Computed values

We ran PBEsol on r2SCAN geometries on dissolved Ge in palladium silicide (Pd₂Si) [No. 189] (rich limits from the elemental reference phases or the onset of spontaneous vacancy formation, neglecting secondary compound phases) (remark: the same calculation in r2SCAN missed its lab check; this route is in doubt) and found that its equilibrium E_a for Pd-vacancy-assisted diffusion from the ground-state site, Pd-rich is 6.16 eV and its equilibrium activation energy for diffusion by the Pd vacancy mechanism, relative to its most stable site (Si-rich limit) is 1.74 eV.